Computed values

[r²SCAN+U+rVV10 shifted to the HSE06 gap] nickel technetium oxide NiTc2O8 in C2/m: direct optical absorption onset E_onset at 1 μm⁻¹ = 4.08 eV, calculated absorption onset relative to the band gap = 0.10 eV, direct optical absorption onset E_onset at 10 μm⁻¹ = 4.26 eV, direct optical absorption coefficient α at λ = 589 nm = 0.00 per μm, maximum theoretical PV efficiency for a 0.5-micrometer-thick absorber (direct absorption only) = 0.0 %
[r²SCAN+rVV10 shifted to the HSE06 gap] Tl2GeCl2F4 in C2/m: direct optical absorption onset E_onset at 1 μm⁻¹ = 5.18 eV, calculated absorption onset relative to the band gap = 0.56 eV, direct optical absorption onset E_onset at 10 μm⁻¹ = 5.47 eV, direct optical absorption coefficient α at λ = 589 nm = 0.00 per μm, maximum theoretical PV efficiency for a 0.5-micrometer-thick absorber (direct absorption only) = 0.0 %
[r²SCAN+U+rVV10 shifted to the HSE06 gap] ZnMnBr4 in R-3m: direct optical absorption onset E_onset at 1 μm⁻¹ = 4.59 eV, calculated absorption onset relative to the band gap = 0.34 eV, direct optical absorption onset E_onset at 10 μm⁻¹ = 5.16 eV, direct optical absorption coefficient α at λ = 589 nm = 0.00 per μm, maximum theoretical PV efficiency for a 0.5-micrometer-thick absorber (direct absorption only) = 0.0 %
[r²SCAN+rVV10 shifted to the HSE06 gap] potassium silver hafnium sulfide K2Ag2HfS4 in C222: direct optical absorption onset E_onset at 1 μm⁻¹ = 3.34 eV, calculated absorption onset relative to the band gap = 0.52 eV, direct optical absorption onset E_onset at 10 μm⁻¹ = 3.99 eV, direct optical absorption coefficient α at λ = 589 nm = 0.00 per μm, maximum theoretical PV efficiency for a 0.5-micrometer-thick absorber (direct absorption only) = 1.6 %
[r²SCAN shifted to the HSE06 gap] Ac2O4 in C2/m: direct optical absorption onset E_onset at 1 μm⁻¹ = 5.34 eV, calculated absorption onset relative to the band gap = 0.32 eV, direct optical absorption onset E_onset at 10 μm⁻¹ = 6.07 eV, direct optical absorption coefficient α at λ = 589 nm = 0.00 per μm, maximum theoretical PV efficiency for a 0.5-micrometer-thick absorber (direct absorption only) = 0.0 %
[r²SCAN shifted to the HSE06 gap] PbRb2P2O7 in C2/c: direct optical absorption onset E_onset at 1 μm⁻¹ = 5.90 eV, calculated absorption onset relative to the band gap = 0.14 eV, direct optical absorption onset E_onset at 10 μm⁻¹ = 6.14 eV, direct optical absorption coefficient α at λ = 589 nm = 0.00 per μm, maximum theoretical PV efficiency for a 0.5-micrometer-thick absorber (direct absorption only) = 0.0 %
[r²SCAN shifted to the HSE06 gap] Ba2CmTaO6 in R-3: direct optical absorption onset E_onset at 1 μm⁻¹ = 4.52 eV, calculated absorption onset relative to the band gap = 0.05 eV, direct optical absorption onset E_onset at 10 μm⁻¹ = 4.64 eV, direct optical absorption coefficient α at λ = 589 nm = 0.00 per μm, maximum theoretical PV efficiency for a 0.5-micrometer-thick absorber (direct absorption only) = 0.0 %
[r²SCAN+rVV10 shifted to the HSE06 gap] cesium cerium neodymium sulfide Cs4Ce3NdS8 in R-3m (remark: 4f levels left out): direct optical absorption onset E_onset at 1 μm⁻¹ = 2.90 eV, calculated absorption onset relative to the band gap = 0.11 eV, direct optical absorption onset E_onset at 10 μm⁻¹ = 5.21 eV, direct optical absorption coefficient α at λ = 589 nm = 0.00 per μm, maximum theoretical PV efficiency for a 0.5-micrometer-thick absorber (direct absorption only) = 5.0 %
[r²SCAN shifted to the HSE06 gap] silver yttrium molybdate in C2/m: direct optical absorption onset E_onset at 1 μm⁻¹ = 3.97 eV, calculated absorption onset relative to the band gap = 0.29 eV, direct optical absorption onset E_onset at 10 μm⁻¹ = 4.28 eV, direct optical absorption coefficient α at λ = 589 nm = 0.00 per μm, maximum theoretical PV efficiency for a 0.5-micrometer-thick absorber (direct absorption only) = 0.1 %
[r²SCAN shifted to the HSE06 gap] thallium calcium fluoride Tl2CaF8 in C2/m: direct optical absorption onset E_onset at 1 μm⁻¹ = 5.12 eV, calculated absorption onset relative to the band gap = 0.27 eV, direct optical absorption onset E_onset at 10 μm⁻¹ = 5.70 eV, direct optical absorption coefficient α at λ = 589 nm = 0.00 per μm, maximum theoretical PV efficiency for a 0.5-micrometer-thick absorber (direct absorption only) = 0.0 %
[r²SCAN shifted to the HSE06 gap] Ra3Hf2O7 in I4/mmm: direct optical absorption onset E_onset at 1 μm⁻¹ = 5.30 eV, calculated absorption onset relative to the band gap = 0.15 eV, direct optical absorption onset E_onset at 10 μm⁻¹ = 6.00 eV, direct optical absorption coefficient α at λ = 589 nm = 0.00 per μm, maximum theoretical PV efficiency for a 0.5-micrometer-thick absorber (direct absorption only) = 0.0 %
[r²SCAN+rVV10 shifted to the HSE06 gap] C16H30Al2N2O2 in P-1: direct optical absorption onset E_onset at 1 μm⁻¹ = 3.66 eV, calculated absorption onset relative to the band gap = 0.05 eV, direct optical absorption onset E_onset at 10 μm⁻¹ = 3.76 eV, direct optical absorption coefficient α at λ = 589 nm = 0.00 per μm, maximum theoretical PV efficiency for a 0.5-micrometer-thick absorber (direct absorption only) = 0.7 %
[r²SCAN shifted to the HSE06 gap] RbAmC2O6 in C2/c: direct optical absorption onset E_onset at 1 μm⁻¹ = 3.38 eV, calculated absorption onset relative to the band gap = 0.12 eV, direct optical absorption onset E_onset at 10 μm⁻¹ = 3.44 eV, direct optical absorption coefficient α at λ = 589 nm = 0.00 per μm, maximum theoretical PV efficiency for a 0.5-micrometer-thick absorber (direct absorption only) = 1.6 %
[r²SCAN shifted to the HSE06 gap] Sr3Ca2P3O12F in P1: direct optical absorption onset E_onset at 1 μm⁻¹ = 8.14 eV, calculated absorption onset relative to the band gap = 0.88 eV, direct optical absorption onset E_onset at 10 μm⁻¹ = 8.52 eV, direct optical absorption coefficient α at λ = 589 nm = 0.00 per μm, maximum theoretical PV efficiency for a 0.5-micrometer-thick absorber (direct absorption only) = 0.0 %
[r²SCAN shifted to the HSE06 gap] Al2VO4(OH)3 in C2/m: direct optical absorption onset E_onset at 1 μm⁻¹ = 5.26 eV, calculated absorption onset relative to the band gap = 0.07 eV, direct optical absorption onset E_onset at 10 μm⁻¹ = 5.41 eV, direct optical absorption coefficient α at λ = 589 nm = 0.00 per μm, maximum theoretical PV efficiency for a 0.5-micrometer-thick absorber (direct absorption only) = 0.0 %
[r²SCAN+rVV10 shifted to the HSE06 gap] RbSb2Cl7 in P-1: direct optical absorption onset E_onset at 1 μm⁻¹ = 4.34 eV, calculated absorption onset relative to the band gap = 0.12 eV, direct optical absorption onset E_onset at 10 μm⁻¹ = 4.64 eV, direct optical absorption coefficient α at λ = 589 nm = 0.00 per μm, maximum theoretical PV efficiency for a 0.5-micrometer-thick absorber (direct absorption only) = 0.0 %